crystal, space group, system, theory, remark, result
Sr3Hf2ZrO9, "P4/mmm, No. 123", -, HSE06@PBE, -, calculated smallest direct gap 5.721 eV
Ag2CoAl, "P3m1, No. 156", under an applied pressure of 2.5 GPa, SCAN, -, net magnetic moment 0.33 μB per atom
GeSc2Te4, "I-4m2, No. 119", under an applied pressure of 3 GPa, GGA-PBEsol, -, lattice constant a 5.730 Å; lattice constant c 11.33 Å; density 6.009 g/cm³; mean distance to the nearest neighbour 2.840 Å; mean distance from the Sc site to its 6 nearest neighbours 2.861 Å
HgIn2Se4, "I-4, No. 82", +1.5% equibiaxial strain in (001), GGA-PBE, without LO-TO splitting, highest zone-center phonon frequency 196 cm⁻¹
MnNiP, P-62m, -, GGA-PBE, -, volume 11.4 Å³ per atom
Ag2ZnSiS4, "I-42m, No. 121", -, r²SCAN, -, hole mass (harmonic mean over directions) 1.091 m_e
CoAg3Cu2, "P4mm, No. 99", under an applied pressure of 1.5 GPa, GGA-PBE, -, calculated band gap 0.00 eV
HfCoNiSi2, "I-4m2, No. 119", -, vdW-DF-cx, -, calculated band gap 0.00 eV
B2NP, "P-4m2, No. 115", -, GFN1-xTB (tight binding), -, elastic constant C13 135.2 GPa; elastic constant C33 456.6 GPa; elastic constant C44 220.5 GPa
WMo3O12, "Pm, No. 6", -2.4% equibiaxial strain in (001), rVV10, without LO-TO splitting, highest zone-center phonon frequency 1014 cm⁻¹
Cd2SSe, "P3m1, No. 156", "uniaxial [0001] strain of +1.5%, laterally clamped", GGA-PBEsol, -, "energy relative to the unstrained cell 1.427 meV/atom; uniaxial stress, positive in tension 1.342 GPa"
Ge2Sc2Te5, "P-3m1, No. 164", -, rVV10, -, mean electron effective mass 0.52 electron masses